Computed values

Crystal & Symmetry & Functional & Calculated band gap [eV] \\
\hline
RhCu3 & I4/mmm, tetragonal & vdW-DF3-opt1 & 0.00 \\